DFT results

rhombohedral HgCa2I4 in R-3m, no. 166, 2D sheet, 1 layer
functional: HSE06 hybrid DFT
conduction-band effective mass: 0.56 m_e

cubic Rh3IrV12 in Fm-3, no. 202
functional: MACE-MPA-0 (machine-learned potential)
atomic volume: 13 Å^3/atom